Calculations on the (001) surface of Y5NiSe4 (I4/m) (11.4 Å film) with r2SCAN+rVV10 yield a calculated bandgap of 0.0 eV.